At the HSE06 ΔSCF on r²SCAN+rVV10 geometries level, a surface Ti atom (bonded to 5 O, and to O of the adsorbate; 2.6 Å below the adsorbate-free surface's top heavy atom) beside intact adsorbed MeOH on chlorinated rutile TiO2(110), with 2.6 terminal Cl and 2.6 bridging Cl per nm² (coverage 0.87 per nm²) (remark: its lab check passed, but had no case like this; the substrate's Ti line converged slowly; less sure, as electrons probably drifted into a level that the hole pulls down; less sure for a transition metal in a compound) shows a core-level Ti 2p3/2 binding-energy shift (relative to the substrate's own line) of 0.10 eV.
At the RPBE ΔSCF on r²SCAN+rVV10 geometries level, a Ti atom (in Cl2Ti; bonded to 2 Cl, and to 3 N of the surface) of the adsorbed product of the step N-TiCl3* + H → N-TiCl2* + HCl (earlier: TiCl4 binds at N-H and loses Cl as HCl) on TiN(111) with a complete NH monolayer at the would-be N positions (coverage 1.08 per nm²) (remark: its lab check passed, but had no case like this; an idealized termination; the product may have lower forms; less sure for a transition metal in a compound) shows a core-level Ti 2p3/2 binding-energy shift (relative to the substrate's own line) of 0.56 eV.